Computed values

We ran PBEsol+U+V on Ni2O3 (dinickel trioxide) (R-3) (element: Ni) and found that its mean U by linear response is 9.77 eV, its mean V to the ligands by linear response is 1.32 eV and its d share of the valence-band top by PBEsol+U+V is 12 %.
We ran PBEsol+U+V on Sr2CoRuO6 (I4/m) (element: Co) and found that its mean U by linear response is 7.27 eV, its mean V to the ligands by linear response is 1.43 eV and its d share of the valence-band top by PBEsol+U+V is 13 %.
When MnTcO3 (R-3) (element: Tc) is calculated with PBEsol+U+V, the mean U by linear response is 4.62 eV, the mean V to the ligands by linear response is 1.03 eV and the d share of the valence-band top by PBEsol+U+V is 35 %.
We ran PBEsol+U+V on Ra2MnCl6 (R-3) (element: Mn) and found that its mean U by linear response is 4.84 eV, its mean V to the ligands by linear response is 0.05 eV and its d share of the valence-band top by PBEsol+U+V is 21 %.
When MnMo2O4 (R-3m) (element: Mo) is calculated with PBEsol+U+V, the mean U by linear response is 4.32 eV, the mean V to the ligands by linear response is 0.83 eV and the d share of the valence-band top by PBEsol+U+V is 58 %.
We ran PBEsol+U+V on tetragonal spinel MnV2O4 (I41/a) (element: V) and found that its mean U by linear response is 5.84 eV, its mean V to the ligands by linear response is 0.98 eV and its d share of the valence-band top by PBEsol+U+V is 50 %.
When La2MnVO6 (R-3) (element: Mn) is calculated with PBEsol+U+V, the mean U by linear response is 7.52 eV, the mean V to the ligands by linear response is 0.94 eV and the d share of the valence-band top by PBEsol+U+V is 33 %.
We ran PBEsol+U+V on KFeO2 (potassium monoferrite) (P212121) (element: Fe) and found that its mean U by linear response is 6.40 eV, its mean V to the ligands by linear response is 1.60 eV and its d share of the valence-band top by PBEsol+U+V is 13 %.
When NaMnCl3 (R-3) (element: Mn) is calculated with PBEsol+U+V, the mean U by linear response is 5.05 eV, the mean V to the ligands by linear response is 0.01 eV and the d share of the valence-band top by PBEsol+U+V is 19 %.
When FeCO3 (iron(II) carbonate) (C2/c) (element: Fe) is calculated with PBEsol+U+V, the mean U by linear response is 7.46 eV, the mean V to the ligands by linear response is 0.94 eV and the d share of the valence-band top by PBEsol+U+V is 17 %.
We ran PBEsol+U+V on K2CuPtO4 (Cmmm) (element: Cu) and found that its mean U by linear response is 9.50 eV, its mean V to the ligands by linear response is 1.07 eV and its d share of the valence-band top by PBEsol+U+V is 20 %.
When Fe2TiO5 (P-1) (element: Fe) is calculated with PBEsol+U+V, the mean U by linear response is 6.20 eV, the mean V to the ligands by linear response is 1.11 eV and the d share of the valence-band top by PBEsol+U+V is 13 %.